DFT results

Calculations on trigonal Sc$_{2}$Ge$_{2}$S$_{5}$ (#164) with PBEsol0 yield a computed band gap E$_{g}$ of 2.00 eV.

Calculations on Fe6Co6PtNi (P4mm) (at 8 GPa) with DFT (LDA) yield a computed band gap E$_{g}$ of 0.00 eV.